Computed values

Crystal & Theory & Remark & 0 K thermochemical threshold energy [eV] \\
\hline
the gas-phase ion-pair formation e⁻ + OsO2F2 → OsOF2⁺ + O⁻ + e⁻ & PBE0-D3(BJ)//ωB97X-D3(BJ) & not checked against measurements & 13.07 \\